Computed values

Q: What does SOGGA give for Ag1 Br3 Cl1 Cs1 Cu1 Tl1 [P1] (remark: doubtful: it includes the strain energy of another functional's geometry)?
A: The energy of mixing ΔE_mix (reference states: CsTlCu2Br3Cl and CsTlAg2Br3Cl, both in space group P1) is -5.483 meV/atom.

Task: estimate the r2SCAN result for ordered AlP0.5As0.5 [P3m1] (ε_biax = +2.4% in the (0001) plane).
Answer: cell length a 4.026 Å, c 6.400 Å, volumetric mass density 2.954 g/cm³, mean nearest-neighbour distance 2.417 Å, minimum distance from P to its nearest neighbors 2.383 Å and maximum first-shell P–neighbour separation r_max 2.435 Å